With one-shot HSE06 on r2SCAN+rVV10 orbitals and geometries, we obtain for an unsupported 12-cation-layer HfO2 (100) slab cleaved from the tetragonal P42/nmc phase (indexed with a = 3.6 Å, b = 3.6 Å, c = 5.2 Å, no adsorbates) (remark: not checked against measurements; it may have no barrier to the lower form; only metastable; the k-mesh can miss a band edge) a higher of the two faces' vacuum levels minus the valence band edge energy of 6.91 eV, an ionization energy (IE) on the side with the lower vacuum energy of 5.94 eV, an electron affinity (EA) at the higher-vacuum-level face of 2.22 eV, an E_EA on the low-vacuum-level side of the slab of 1.25 eV and a computed E_gap (counting any surface states) of 4.69 eV. Calculations on a free-standing (100) film of 8 cation layers cut from tetragonal (P42/nmc) ZrO2 (indexed on a 3.6 × 3.6 × 5.2 Å cell, 1×2 cell, bare) with r2SCAN+rVV10 (remark: not checked against measurements; it may have no barrier to the lower form; only metastable; the k-mesh can miss a band edge) yield a higher of the two faces' vacuum levels minus the valence band edge energy of 6.17 eV, an ionization energy (IE) on the side with the lower vacuum energy of 5.76 eV, an electron affinity (EA) at the higher-vacuum-level face of 2.67 eV, an E_EA on the low-vacuum-level side of the slab of 2.25 eV and a computed E_gap (counting any surface states) of 3.51 eV. Calculations on an m-Hf0.5Zr0.5O2 (100) slab in vacuum (P21/c, 6 cation layers) (alternating planes of hafnium and zirconium, subjected to a biaxial strain of -1.5%, pristine surfaces) with HSE06 on r2SCAN+rVV10 geometries (remark: not checked against measurements; the k-mesh can miss a band edge) yield a mean IE of the two faces of 8.26 eV, an average electron affinity (EA) of the top and bottom surfaces of 3.04 eV and a computed E_gap (counting any surface states) of 5.21 eV.